Simulation summary

At the r2SCAN level, orthorhombic PtF$_4$ (platinum tetrafluoride) (Fdd2, No. 43) shows a cohesive energy E$_c$ including the spin-orbit interaction of 3.20 eV atom⁻¹.
According to r2SCAN+rVV10 with HSE06 band edges, S on the O site ($\mathrm{S_{O}}$) in orthorhombic V$_2$O$_5$ (vanadium(V) oxide) (Pnma, No. 62) (4c lattice site at (0.29, 0.25, 0.88) in reduced coordinates) (remark: further charges may be stable) has an E$_{ZPL}$ (electron capture, initial charge +1) of 1.80 eV, a relaxation energy for electron capture in charge state +1 of 0.94 eV, a mean phonon energy ħω for electron capture at q = +1 of 59 meV, a lower bound on the Huang–Rhys factor S for electron capture in charge state +1 of 16.0, a classical electron capture barrier for charge state +1 of 0.20 eV and a luminescence peak if a centre of charge +1 captures an electron radiatively of 0.86 eV.
At the r2SCAN with HSE06 band edges level, the O self-interstitial ($\mathrm{O_{i}}$) in HP-clinoenstatite magnesium metasilicate shows a N$_{unpaired}$ (q = +1) of 1, a N$_{unpaired}$ (q = 0) of 0.00, a N$_{unpaired}$ (q = -1) of 1 and a N$_{unpaired}$ (q = -2) of 0.00.
According to DD-RSH-CAM, Ge on the S site (GeS) in zinc-blende ZnS has a luminescence band width at 300 K for capture of an electron by the defect with charge +1 of 0.45 eV.